DFT (PBEsol) gives a (100) slab of Pd8Al2Sb (#12) (thickness t = 13.2 Å) an E_surf of 1.78 J m⁻².
MACE-MPA-0 (machine-learned potential) gives MgAsTe2Br (C2/m) a shear modulus (VRH average) of 8.97 GPa, an E_Hill of 22.25 GPa, a maximum phonon frequency at Γ (simulation cell) of 252.4 cm-1, a Poisson's ratio from the Hill-averaged bulk and shear moduli of 0.241, a longitudinal sound velocity v_l (polycrystalline) of 2.455 km s⁻¹ and a transverse wave speed c_T in a polycrystalline solid of 1.434 km s⁻¹.
MACE-MPA-0 (machine-learned potential) gives the (100) surface of WPt2Ni (I4/mmm) (3.8 Å film) an E_surf of 2.13 J m⁻².
DFT-LDA gives Cs2Au4AsP (Amm2) (remark: doubtful: it includes the strain energy of another functional's geometry) a ΔH_f of -0.28 eV atom⁻¹.
HSE06 hybrid DFT gives the (110) surface of NiTeO4 (Imma) (4.3 Å film) (remark: not the ground state) a mean NN distance of 1.882 Å, a vertical distance between the film's topmost and bottommost nuclei of 3.062 Å and a smallest interatomic separation of 1.830 Å.
HSE06 hybrid DFT predicts that Cs2Li2TiSe4 (C222) has a ΔH_f of -1.45 eV atom⁻¹.
r2SCAN meta-GGA gives Hf2TaRh3Zn6 (#35) a mean separation ⟨d⟩ between hafnium and its 14 closest neighbors of 2.960 Å.
DFT (PBEsol) predicts that a (311) slab of L12 ScRh3 (thickness t = 4.7 Å) has a density of electronic states g(E) within roughly 0.2 eV on either side of the Fermi level of 1.652 states/eV per atom.
DFT (PBEsol) gives Fe substituting for Sn in Sn6SiO8 (I-4m2) (1 in 12) a M_tot per cell of 4 μ_B and a maximum spin magnetic moment on a single atom of 3.142 μ_B.
r2SCAN+rVV10 predicts that Zn_Pt (next to 4 Mn and 8 Pt) in YMnPt6 (#123) (1 in every 24 substituted) (remark: doubtful) has a M_tot per cell of 18.43 μ_B.
r2SCAN meta-GGA gives Sc3AlGe2Se2 (I4/mmm) a computed band-gap energy of 0.00 eV.
HSE06 hybrid DFT gives a (010) slab of ordered In0.4Ga0.6P0.4Sb0.6 (#8) (thickness t = 4.2 Å) a CBM depth below vacuum of 3.45 eV.
MVS predicts that a (11-20) slab of Hf4C2SbAs (#187) (thickness t = 8.4 Å) has a workfunction of 3.93 eV.
r2SCAN+D3(BJ) predicts that neutral Vac_Sb (site 1 of 6) in BiInSb6Te12 (#1) (40-atom cell, μ_i = μ_i(pure element)) has a formation enthalpy of 1.81 eV.
DFT (PBEsol) predicts that a (110) slab of Sc3PtNi2 (#123) (thickness t = 9.0 Å) has an E_surf of 1.38 J m⁻².
DFT (PBEsol) gives a (100) slab of ordered CdSe0.8Te0.2 (#82) (thickness t = 14.6 Å) a CBM depth below vacuum of 4.81 eV.